DFT results

Q: What does DFT-r2SCAN give for Ag7InF12 (R-3)?
A: The saturation magnetic polarisation Js is 0.077 T and the Fermi-level spin polarization is -99 %.

Q: What does r2SCAN+rVV10 give for Ce3TcI3 (P21/m)?
A: The saturation magnetic polarisation Js is 0.16 T and the Fermi-level spin polarization is 47 %.